DFT results

Q: What does r2SCAN molecular dynamics give for the recoil ejection of F from the surface of initially bare amorphous InGaZnO4, then modified (added HF: 3.4 per nm²) (kick along the outward normal to the F atom, which has 1 F-In bond to the surface and lies 0.90 Å below the highest atom, 1.16 nm² cell at 0 K, one trajectory after a recoil of 6.529 eV) (remark: the fragment may still share charge with the slab where its flight was stopped; a learned potential made the glass)?
A: The restoring force on the fluorine atom at t = 62.66 fs is 0.43 eV/Å and the restoring force on the fluorine atom at t = 76.16 fs is 0.19 eV/Å.

Task: estimate the DD-RSH-CAM result for Zr on Zn's site in MgZn3Se4 (space group P-43m) (an ordered alloy).
Answer: nearest-neighbour distance dNN of Zr (neighbour: Se), charge +2 2.54 angstrom, zirconium displacement from the lattice site in the +2 charge state 0.01 angstrom, nearest-neighbour distance dNN of Zr (neighbour: Se), charge +1 2.60 angstrom, zirconium displacement from the lattice site in the +1 charge state 0.01 angstrom, nearest-neighbour distance dNN of Zr (neighbour: Se), charge 0 2.65 angstrom and zirconium displacement from the lattice site in the 0 charge state 0.01 angstrom